1. hydroxylated α-cristobalite SiO2(101) (single silanols, 4.9 OH/nm²), band of the wag of NH2 bonded to Hf (one mode per cell) at the reacting site after the step O-HfI3* + NH3 → O-HfI2(NH2)* + HI (earlier: HfI4 binds at O-H and loses I as HI), 1.6 nm² surface cell: rev-vdW-DF2 (remark: such values missed their lab check in r2SCAN+rVV10; the product may have lower forms; less sure, as it couples to atoms that were held) harmonic wavenumber 510 cm-1
2. alpha-alumina, C incorporated on the O sublattice adjacent to C incorporated on the O sublattice (C_O–C_O), charge 0, C1 symmetry, local vibrational mode: the only one, mainly a stretch of C-C: HSE06 at r2SCAN's lattice (remark: its lab check passed, but had no case like this) harmonic wavenumber 1233 cm-1
3. wurtzite GaN (space group P63mc), Si on Ga's site next to a vacancy of Ga, charge -2, C1 symmetry, local vibrational mode: the 2nd highest of 6 found about its light atoms, mostly of atoms other than the defect's Si: r2SCAN (remark: the defect has a further local mode, which wasn't calculated; may lie within the host's longitudinal optical band) harmonic wavenumber 764 cm-1, harmonic wavenumber (³⁰Si in place of ²⁸Si at the defect's Si) 762 cm-1, harmonic wavenumber (¹⁵N in place of ¹⁴N at an N 1.79 Å from the defect's Si) 757 cm-1
4. HfZrO4 (space group Pc), La on Zr's site next to interstitial H, polar orthorhombic phase, Hf and Zr in alternate (001) planes, charge -2, C1 symmetry, local vibrational mode: the 3rd highest of 3: PBEsol at r2SCAN's lattice harmonic wavenumber (96-site cell, one k-point) 1082 cm-1